InTaO4 (indium tantalate) (Cmmm) by WC => computed smallest direct gap 2.311 eV
BeCd3Te4 (Amm2) by DFT-PBEsol => computed smallest direct gap 0.987 eV